First-principles data

Q: What does r²SCAN give for a (21-30)-oriented surface of YRu3B2 (space group P6/mmm)?
A: The γ_surf is 2.37 J m⁻².

Task: estimate the r²SCAN result for a (10-10)-oriented surface of Sr2Ag12Al5 (space group R-3m).
Answer: γ_surf 0.99 J m⁻²

Q: What does r²SCAN give for a (001)-oriented surface of PbGe3 (space group P-4m2)?
A: The γ_surf is 0.66 J m⁻².

Q: What does r²SCAN give for a (0001)-oriented surface of Zr4AlC3 (space group P63/mmc)?
A: The γ_surf is 1.93 J m⁻².

Q: What does r²SCAN give for a (111)-oriented surface of chalcopyrite BeSnP2 (remark: may be polar)?
A: The γ_surf is 1.12 J m⁻².

Q: What does r²SCAN give for a (100)-oriented surface of BeZnSi2As4 (space group I-4)?
A: The γ_surf is 0.90 J m⁻².

Task: estimate the r²SCAN+rVV10 result for the (11-20) surface of Ca4TeS3 (space group R3m).
Answer: γ_surf 0.54 J m⁻²

Task: estimate the r²SCAN result for the (001) surface of LaAuO3 (space group C2/m).
Answer: γ_surf 0.74 J m⁻²